formula, space group, system, theory, remark, result
polar orthorhombic (Pca21) ZrO2 with Be on 3.12% of the cation sites and compensating vacancies on 1.56% of the O sites, -, "(001) film at 0% biaxial strain, one quasi-random Zr31BeO63 cell, uniform polarization reversal with oxygen crossing the cation planes, through Pbcm", PBEsol, the same calculation in r2SCAN+rVV10 missed its lab check; real films switch at far lower fields, "intrinsic Ec from the steepest slope of the path (forward) 22.7 MV/cm; intrinsic coercive field from the maximum slope of the switching path, backward 13.5 MV/cm"
bare Ni(111) surface, -, "ordered monolayer of the thiol C11H24S (R-SH → RS* + ½ H2, R = undecyl)", r²SCAN+rVV10 on rev-vdW-DF2 geometries, "not checked against measurements; a small difference, which magnifies errors", "ΔE per added molecule (3.85 → 4.81 molecules/nm², ΔE < 0 favorable) -2.7 eV; ΔE per added molecule (4.81 → 5.50 molecules/nm², ΔE < 0 favorable) -2.7 eV"
amorphous GaF₃ (a-GaF₃), -, "ligand transfer F* + Si(CH3)4 → CH3* + SiF(CH3)3, which hands CH3 to a top Ga atom (originally bonded to 5 F), in-plane supercell area: 1.39 nm2", HSE06-D3(BJ)//r²SCAN+rVV10, r2SCAN+rVV10 missed its lab check on barriers; one site of one small amorphous model, "reaction barrier with respect to the adsorbed reactant 1.07 eV; relative energy of the transition state, with the separated reactants as zero 0.49 eV; reverse barrier from the adsorbed products 1.37 eV"
the reaction SiH3CH3* → CH3* + SiH3* on Si-terminated tetragonal WSi2(112) precovered with 16.9 F per nm², -, 1.24 nm² cell, RPBE//rev-vdW-DF2, "the layer has a lower arrangement that the search missed; the barrier may be too high, as the path starts above the reactants' lowest state; the surface itself rearranges; counts from the reactant's rearranged layer; the top may be too high, as its layer is in a higher form than the reactant's; may include a further rebuilding of the surface; only an estimate, as no saddle converged", saddle-point energy with respect to the gaseous reactant 6.99 eV
pristine TiN(100), -, "N atom (in C4H12HfN2; bonded to 2 C and Hf) of the adsorbed product of the step Hf(NMe2)3* → Hf(NMe2)2* + NMe2* (earlier: Hf(NMe2)4 dissociates at its bond to NMe2), adsorbate coverage of 0.86 per nm²", r²SCAN on r²SCAN+rVV10 geometries, the program warned about the relaxation's electronic state; the product may have lower forms, net Bader charge of the nitrogen atom in the ground state -1.30 e
wurtzite GaN, P63mc, "Zn on Ga's site next to interstitial F, charge -1, spin 1/2, about Cs symmetry, nucleus: N with 4 Ga at 1.94 to 1.96 Å, 2.76 Å from the atom with the most spin", HSE06, -, integrated p spin density inside the atomic PAW sphere 0.052 electrons
α-cristobalite SiO2(101) with 4.9 single silanols per nm², -, "Ga atom (in C2H6GaO3; bonded to O and C, and to 2 O of the surface) of the adsorbed product of the step O-GaMe2* + O3 → O-GaMe(OOOMe)* (earlier: GaMe3 binds at O-H and loses Me as CH4), coverage 0.61 per nm²", HSE06 ΔSCF on r²SCAN+rVV10 geometries, "its lab check passed, but had no case like this; its calibration, in a metal, may not carry over; the product may have lower forms", "Ga 2p3/2 BE (vs. E_vac of the adsorbate-free surface, one-point calibration to experiment) 1123.60 eV"
(0001) twin boundary in WC-type TaN, -, "16-site bicrystal, 2.9 Å wide at its narrowest, GBs every 11 Å, 520 eV basis cutoff, strained along the GB normal at 0 K with lateral lattice constants fixed, ε = 0 at the pristine bicrystal length, positive = tensile", r2SCAN, -, stress along the loading direction at 18% strain 83.6 GPa; stress along the loading direction at 18.75% strain 82.9 GPa; stress along the loading direction at 19.5% strain 82.1 GPa